Calculated properties

Compound & Symmetry & Functional & Magnetic moment [μB/atom] \\
\hline
S1 Sb1 Y3 & Cmcm & r2SCAN+rVV10 & 0.10 \\